An Ag atom occupying a Zn lattice site in wurtzite ZnO (space group #186) (charge +1, spin 1, about Cs symmetry, nucleus: Zn with 4 O at 1.95 to 2.03 Å, 3.24 Å from the atom with the most spin) was studied in DD-PBE0 on HSE06 geometries (remark: the isotropic part lacks core polarization), where its isotropic ⁶⁷Zn hyperfine coupling a equals -5.46 MHz and its axial ⁶⁷Zn hyperfine coupling b (A∥ = a + 2b) equals 0.53 MHz.